Simulation summary

When a (110) slab of Fe3RhCo2 [P4/mmm] (4.0 Å thick) is calculated with PBEsol+SOC, the WF is 4.91 eV.

When the (110) surface of Zr2TiNb2N5 [I4mm] (8.8 Å film) is calculated with HSE12s (remark: doubtful: it includes the strain energy of another functional's geometry), the surface formation energy is 1.31 J m-2.